h-BN, C_B-C_N associate, at the measured lattice, charge 0, C2v symmetry by HSE06 -> length of the defect's C-C bond 1.372 Å
HfO2 [Pca21], C on O's site next to C on O's site, charge 0, at a 4-fold site of O, C1 symmetry by RPBE at r2SCAN's lattice -> length of the defect's C-C bond 1.383 Å